We ran r²SCAN on Cs2As2TeSSe4 (P1) and found that its ΔE_f is -0.52 eV/atom. We ran GGA-PBEsol on La2C (P4/mmm) and found that its ΔE_f is 0.08 eV/atom. We ran rSCAN on AuNbTiSc (P4mm) (remark: doubtful: it includes the strain energy of another functional's geometry) and found that its ΔE_f is -0.27 eV/atom. When InSbSe2 (R-3m) is calculated with GAM, the ΔE_f is -0.16 eV/atom. We ran SevenNet-l3i5 (machine-learned potential) on Y3Cu2Al (P4/mmm) and found that its ΔE_f is -0.31 eV/atom. When ZnAg2SiS2Se2 (Fmm2) is calculated with HSE, the ΔE_f is -0.53 eV/atom. When VTaLa2O8 (I-4m2) is calculated with SCAN (remark: doubtful: it includes the strain energy of another functional's geometry), the ΔE_f is -3.41 eV/atom. We ran r²SCAN on ScBr2Cl (P1) (remark: doubtful: it includes the strain energy of another functional's geometry) and found that its ΔE_f is -2.21 eV/atom. We ran PET-OMat-S (machine-learned potential) on Ca2K2IBr5 (P1) and found that its ΔE_f is -2.01 eV/atom. When HRhS2 (Pmn21) is calculated with r²SCAN+D3(BJ), the ΔE_f is -0.49 eV/atom. We ran MACE-MPA-0 (machine-learned potential) on IrTi (Pmma) and found that its ΔE_f is -0.83 eV/atom. When Ga2ScYN4 (P4/mmm) is calculated with r²SCAN, the ΔE_f is -0.90 eV/atom. We ran HSE06+D3(BJ) on SnBrI3 (P21) and found that its ΔE_f is -0.82 eV/atom. We ran r²SCAN on CuNi4Zr (F-43m) and found that its ΔE_f is -0.34 eV/atom. We ran GGA-PBEsol on RbLiHgTe (F-43m) and found that its ΔE_f is -0.56 eV/atom. When Li4SnSiS6 (Cm) is calculated with SevenNet-0+D3(BJ) (machine-learned potential), the ΔE_f is -1.09 eV/atom.